Simulation summary

formula	symmetry	functional	total magnetic moment per atom [Bohr magnetons per atom]
orthorhombic CsNa2F3	Immm	r2SCAN+rVV10	0.00